DFT results

At the r2SCAN+rVV10 level, a neutral vacant Cl site in C2H6ClCuN7 (space group P2_1/c) (in the chlorine-rich limit) shows a formation energy of 2.61 eV.
At the r2SCAN level, a neutral vacant N site in Ba3WN4 (space group Pbca) (N-rich growth conditions, 8c site at fractional coordinates (0.07, 0.02, 0.35)) shows a formation energy of 3.12 eV.
According to r2SCAN, a neutral Be vacancy in MgBe2Se3 (space group Cc) (site 4a at 0.5 0.24 0.99, Be-rich) has a formation energy of 3.89 eV.
At the r2SCAN level, a neutral N vacancy in SrYSi4N7 (space group P63mc) (site 6c at 0.49 0.51 0.73, N-rich) shows a formation energy of 4.34 eV.
At the r2SCAN+rVV10 level, a neutral vacant N site in Zn(N3)2 (zinc diazide) (space group P2_1/c) (Wyckoff 4e, x = 0.2, y = 0.74, z = 0.64, nitrogen-rich growth conditions) shows a formation energy of 0.27 eV.
According to r2SCAN+rVV10, a neutral vacant La site in La4As3 (space group I-43d) (in the lanthanum-rich limit) has a formation energy of 2.01 eV.
At the r2SCAN level, a neutral vacant Co site in YCoGa (space group Pnma) (in the cobalt-rich limit) shows a formation energy of 0.57 eV.
At the r2SCAN level, a neutral vacant Fe site in Sc2Fe3Si5 (space group P4/mnc) (Fe-rich environment, lattice site 8h, frac. coords 0.36 0.62 0) shows a formation energy of 1.91 eV.